TASK on r²SCAN geometries run on Ta-doped Zn2SnO4 (P4122), 12.5% Ta_Sn, 1.5×10²¹ cm⁻³, periodic dopants in charge state q = 0, undoped lattice parameters from r2SCAN, w/o SOC (remark: not checked against measurements) finished: mean energy Ed − Ev of the Ta-derived d level within the conduction band = 4.84 eV, Ta d-band minimum in the conduction band (relative to EV) = 4.51 eV, E_top − E_VBM for the Ta d level in the conduction band = 5.24 eV, filling fraction of the Ta d band within the conduction band = 0.0 %, Ta-projected weight of the Ta d resonance in the conduction band = 65 %